the transition state of the gas-phase reaction Ru(C2H5)Cp(CO)2 + Si(CH3)(OSiH3)3 → Ru(CH3)Cp(CO)2 + Si(OSiH3)3(CH2CH3) (singlet path; second reactant: a molecular model of a methyl; surface modeled: a low-k organosilicate) was studied in ωB97X-D3(BJ), where its breaking Ru–C bond length equals 2.12 angstrom, its Mayer bond order (MBO) of the Ru–C bond being broken equals 0.78, its breaking Si–C bond length equals 1.98 angstrom, its Mayer bond order (MBO) of the Si–C bond being broken equals 0.88, its r_Ru–C (forming bond) equals 2.33 angstrom and its Mayer bond order of the developing ruthenium–carbon bond equals 0.36. the transition state of the gas-phase reaction Ru(dmpd)2 + Si(OH)(NH2)3 → Ru(OSi(NH2)3)(dmpd) + Hdmpd (singlet path; second reactant: a molecular model of a silanol on nitride; surface modeled: silicon nitride; Hdmpd: 2,4-dimethyl-1,3-pentadiene, dmpd: 2,4-dimethylpentadienyl) was studied in ωB97X-D3(BJ), where its breaking Ru–C bond length equals 2.15 angstrom, its Mayer bond order (MBO) of the Ru–C bond being broken equals 1.83, its breaking H–O bond length equals 1.24 angstrom, its Mayer bond order (MBO) of the H–O bond being broken equals 0.37, its r_Ru–O (forming bond) equals 2.09 angstrom and its Mayer bond order of the developing ruthenium–oxygen bond equals 0.32. the transition state of the gas-phase protolysis RuCp2 + PH3 → Ru(PH2)Cp + CpH (on the S = 0 spin surface) was studied in ωB97X-D3(BJ), where its breaking Ru–C bond length equals 2.10 angstrom, its Mayer bond order (MBO) of the Ru–C bond being broken equals 1.47, its breaking H–P bond length equals 1.67 angstrom, its Mayer bond order (MBO) of the H–P bond being broken equals 0.47, its r_Ru–P (forming bond) equals 2.27 angstrom and its Mayer bond order of the developing ruthenium–phosphorus bond equals 0.91. the transition state of the gas-phase reaction Ru(cyclo[CHCHCHCHN])(EtCp) + SiF(OSiH3)3 → Ru(cyclo[CHCHCHCHN])F + Si(OSiH3)3(cyclo[C(CH2CH3)CHCHCHCH]) (singlet path; second reactant: a molecular model of a fluoride; surface modeled: silica) was studied in ωB97X-D3(BJ), where its breaking Ru–C bond length equals 2.15 angstrom, its Mayer bond order (MBO) of the Ru–C bond being broken equals 2.20, its breaking Si–F bond length equals 1.79 angstrom, its Mayer bond order (MBO) of the Si–F bond being broken equals 0.69, its r_Ru–F (forming bond) equals 2.42 angstrom and its Mayer bond order of the developing ruthenium–fluorine bond equals 0.16. the product complex of the gas-phase reaction Ru(C2H5)Cp(CO)2 + Si(OH)3(Si(OH)3) → Ru(Si(OH)3)(C2H5)(CO)2 + Si(OH)3(cyclo[CHCHCHCHCH]) (singlet; second reactant: a molecular model of an oxygen vacancy, which is an Si-Si bond; surface modeled: silica) was studied in ωB97X-D3(BJ), where its d(Ru–C) for the bond broken by the reaction equals 2.52 angstrom, its MBO of the Ru–C bond that breaks in the reaction equals 0.55, its length of the Si-Si bond cleaved in the reaction equals 4.56 angstrom, its MBO(Si–Si), bond broken by the reaction equals 0.00, its ruthenium–silicon distance for the bond that the reaction forms equals 2.30 angstrom and its Mayer bond order for the ruthenium–silicon bond established in the course of the reaction equals 0.92.